Compound	System	Theory	Remark	Net Si growth per cycle (200 °C) [atoms/nm²]	Net Ta growth per cycle (200 °C) [atoms/nm²]
thermal ALD of TaSi2 on Si-terminated TaSi2(10-12) from TaBr5, then SiH3CH3	doses: 10 Pa for 2 s then 100 Pa for 10 s, with 5 s purges	a mean-field microkinetic model on optB88-vdW//rev-vdW-DF2 (worse than guessing on published processes)	this model missed its lab check; some by-products' volatility is assumed; saturation is unsure, as dense layers rebuild the surface; no growth of TaSi2, with solid C favoured; that may be false, as this functional puts deposition too far uphill; not yet steady	-0.039	0.00